Simulation summary

An ultrathin sheet of C in R-3m, rhombohedral (N = 2 layers) was studied in rev-vdW-DF2, where its nearest-neighbor distance averaged over all atoms equals 1.423 Å, its thickness t measured between outermost atomic centres equals 3.490 Å and its avg. interlayer spacing equals 3.490 Å.